{"compound": "D022 Ni₃V", "method": "LDA", "density of states within about 0.2 eV of the Fermi level [states/eV per atom]": 0.649, "mean Fermi velocity [10⁵ m/s]": 2.805}
{"compound": "Sn₂Pb₂HgTe₅", "space_group": "Imm2", "method": "LDA", "density of states within about 0.2 eV of the Fermi level [states/eV per atom]": 0.275}